Computed values

With r2SCAN meta-GGA, we obtain for tetragonal BeHgS2 (No. 122) a formation energy per atom of -0.68 eV/atom.
Calculations on Ca8Pd5AuZn2 (Fmm2) with r2SCAN+rVV10 yield a formation energy per atom of -0.60 eV/atom.
Calculations on trigonal Ag2Cu2Al (No. 156) with PET-MAD-S 1.6 (machine-learned potential) yield a formation energy per atom of 0.04 eV/atom.
Calculations on Ta3Nb9Cr4 (Pm-3m) with PET-OMat-S (machine-learned potential) yield a formation energy per atom of 0.13 eV/atom.
Calculations on cubic Cu3NiTe4 (No. 215) with DFT-LDA (remark: doubtful: it includes the strain energy of another functional's geometry) yield a formation energy per atom of 0.05 eV/atom.
With MACE-MPA-0 (machine-learned potential), we obtain for monoclinic HfZr2S2Te3Se (No. 8) (remark: doubtful: it includes the strain energy of another functional's geometry) a formation energy per atom of -1.17 eV/atom.
Calculations on triclinic In8GaSi (No. 1) with OFR2 (remark: doubtful: it includes the strain energy of another functional's geometry) yield a formation energy per atom of 0.11 eV/atom.
With rVV10, we obtain for a sheet of Pt4SSe4Te3 (Pm) (1 layer) a formation energy per atom of -0.25 eV/atom.
With HSE06 hybrid DFT, we obtain for trigonal HfTa3Mn8 (No. 156) (remark: doubtful) a formation energy per atom of 0.35 eV/atom.
Calculations on monoclinic Ga2AlNAs2 (No. 8) with MACE-MPA-0 (machine-learned potential) yield a formation energy per atom of -0.35 eV/atom.
Calculations on tetragonal KTlCl4 (No. 88) with TPSS (remark: doubtful: it includes the strain energy of another functional's geometry) yield a formation energy per atom of -1.16 eV/atom.
Calculations on rhombohedral Sb2SSe2 (No. 160) with PET-OMat-S+D3(BJ) (machine-learned potential) yield a formation energy per atom of -0.29 eV/atom.